First-principles data

When orthorhombic Bi2Se3 (Pnma) (start: r²SCAN, carriers: electrons) is calculated with G0W0 from r²SCAN, the me* (G0W0, lightest direction) is 0.38 mₑ, the maximum eigenvalue of the G0W0 electron effective mass tensor is 0.75 mₑ, the assured conduction-band density of states effective mass in the G0W0 approximation is 0.82 mₑ, the electron Fermi-surface complexity factor from one-shot GW is 2.4 and the assured Fermi surface complexity factor for electrons from G0W0 is 2.4.

When TaOI2Br (C2/m) (start: r²SCAN, carriers: electrons) is calculated with G0W0 from r²SCAN, the me* (G0W0, lightest direction) is 5.04 mₑ, the maximum eigenvalue of the G0W0 electron effective mass tensor is 9.85 mₑ, the assured conduction-band density of states effective mass in the G0W0 approximation is 5.82 mₑ, the electron Fermi-surface complexity factor from one-shot GW is 1.1 and the assured Fermi surface complexity factor for electrons from G0W0 is 1.1.